{"formula": "B1 lanthanum phosphide", "case": "(001) facet, slab thickness = 12.0 Å", "xc": "PBE", "remark": "doubtful", "electronic density of states near the Fermi level (within about 0.2 eV) [states/eV per atom]": 0.058}
{"formula": "Mg2CaSb2", "sg": "P-3m1, no. 164", "case": "(10-11) facet, slab thickness = 14.2 Å", "xc": "HSE06", "calculated direct gap Eg,dir [eV]": 1.686}
{"formula": "NaCl-type lanthanum monoselenide", "case": "(001) facet, slab thickness = 12.2 Å", "xc": "PBE", "mean nearest-neighbour distance [Å]": 3.009, "film thickness t from the outermost nuclear positions [Å]": 9.524, "smallest interatomic separation [Å]": 2.952}
{"formula": "Nb2S5", "sg": "C2, no. 5", "case": "(100) facet, slab thickness = 11.7 Å", "xc": "r2SCAN", "ionization energy [eV]": 6.47}